DFT results

compound  space group  case  experiment  theory  remark  result
NbTaCN  P3, trigonal  neutral vacant niobium site (VNb) (6-fold site), 36-atom host supercell  -  DFT (PBE)  -  average outward displacement of the defect's nearest neighbors 0.086 Å; largest atomic shift in the host crystal 0.108 Å
tetragonal BiOCl  -  2D sheet, layer count 2  -  PBE+D3(BJ)  -  cleavage energy Ecl 0.44 J/m²
GeSb2S2Te2  R3m  -  -  r2SCAN+rVV10  -  average electron effective mass 0.24 m_0
WTaSe4  P-6m2  neutral Se vacancy (next to 3 W), 24-atom cell  -  rev-vdW-DF2  -  average outward displacement of the defect's nearest neighbors -0.067 Å; largest atomic shift in the host crystal 0.083 Å
SnGe2SiO8  C2/m  neutral Sn-on-Ge antisite, 36-atom cell  -  DFT (PBE)  -  calculated largest spacing between adjacent energy levels near the Fermi level 2.211 eV; calculated HOMO-LUMO gap 2.211 eV
(10-10) hexagonal ZnS surface  -  film thickness 6.6 Å  ZnS (phase not stated): ionisation energy = 7.5 eV  DFT (PBEsol)  -  ionization potential (IP) 5.97 eV
Ge5Si3  Cm  Al substituting for Si (site 3 of 3), 1 in 12  -  DFT (PBEsol)  -  unit-cell edge length a 13.14 Å; b 3.956 Å; unit-cell edge length c 6.859 Å; mean dopant–neighbour distance over the 4 closest atoms 2.460 Å; ΔV/V (per-atom volumes) 0.672 %
2H-Ag  -  substitutional boron impurity (BAg), 1-in-36 replacement  -  DFT-LDA  doubtful: it includes the strain energy of another functional's geometry  energy of substitution 2.98 eV
intermetallic BaSrPb2  Pm, monoclinic  -  -  DFT (PBE)  -  density of states within about 0.4 eV of the Fermi energy 0.478 states/eV per atom; mixing energy relative to BaPb and SrPb in the Cmcm structure 4.214 meV atom⁻¹
Na2TaNbO6  R3  -  -  r2SCANh  doubtful: it includes the strain energy of another functional's geometry  mixing energy relative to NaNbO3 and NaTaO3 in the R-3 structure 1.045 meV atom⁻¹
orthorhombic tridymite (SiO2)  C222_1, orthorhombic  -  SiO2 (low-temperature quartz, P3121): formation enthalpy = -911.5 kJ/mol (298 K)  PBE+D3  -  formation energy -2.76 eV per atom
scotlandite (PbSO3)  -  (010) slab, film thickness 10.8 Å  -  DFT-LDA  doubtful: it includes the strain energy of another functional's geometry  surface energy per unit area 0.65 J/m²
SnGeSSe  R3m, rhombohedral  neutral vacant sulfur site (VS), 28-site supercell, all Δμ = 0 relative to the elemental phases  -  LAK  doubtful: it includes the strain energy of another functional's geometry  formation energy E_f 1.81 eV
InP (indium phosphide)  -  cadmium on the indium site (CdIn), 1-in-16 replacement  -  revPBE+D3(BJ)  doubtful: it includes the strain energy of another functional's geometry  energy of substitution 1.10 eV
(110) intermetallic CoRuAl2 surface  P4/mmm, tetragonal  film thickness 10.3 Å  -  RPBE  -  density of states within about 0.2 eV of the Fermi energy 0.783 states/eV per atom
(010) Al3PAs2 surface  Cc, monoclinic  film thickness 11.9 Å  -  DFT (PBE)  doubtful: it includes the strain energy of another functional's geometry  surface energy per unit area 0.82 J/m²
NaTaN2 (sodium tantalum nitride)  R-3m, rhombohedral  (11-20) slab, film thickness 7.8 Å  -  HSE06@PBE  -  calculated band-gap energy 2.09 eV
MgCdTi2O6 (magnesium cadmium titanium oxide)  R3, rhombohedral  neutral titanium on the magnesium site (TiMg), 40-site supercell, all Δμ = 0 relative to the elemental phases  -  DFT (PBEsol)  -  formation energy E_f 0.81 eV
GeSiO4  Cmmm, orthorhombic  -  -  HSE06@PBE  -  calculated band-gap energy 5.04 eV
In4Ga4Se3STe4  -  sheet  -  DFT-LDA  doubtful: it includes the strain energy of another functional's geometry  enthalpy of mixing from the two-dimensional end members InGaSeTe and InGaSTe of the same structure type -0.581 meV atom⁻¹
Ca6AsNSb2  Fm-3m, cubic  -  -  MACE-MPA-0 (machine-learned potential)  -  Debye temperature from elastic wave velocities 303.1 K
AlB2-type HfB2  -  neutral hydrogen interstitial (H_{i}), 24-atom host supercell  -  MS2  -  density of states within about 0.4 eV of the Fermi energy 0.123 states/eV per atom
Ti3GeO8  Immm  -  -  LAK  doubtful: it includes the strain energy of another functional's geometry  mixing energy relative to GeO2 and TiO2 in the P42/mnm structure 20.31 meV atom⁻¹
Si4Ge3Sn  P3m1, trigonal  neutral vacant silicon site (VSi) (next to 3 Ge and 1 Si), 32-atom host supercell  -  DFT (PBEsol)  -  average outward displacement of the defect's nearest neighbors -0.167 Å; largest atomic shift in the host crystal 0.286 Å